Calculated properties

GaNb [Pnma]; PBEsol; bulk modulus K 170 GPa
NiRhMo2 [P4/mmm]; HSE06; bulk modulus K 281 GPa
Zn3HgSeTe3 [Amm2]; Stillinger-Weber (force field); bulk modulus K 63 GPa
Fe2Co2In [R-3m]; r²SCAN; bulk modulus K 152 GPa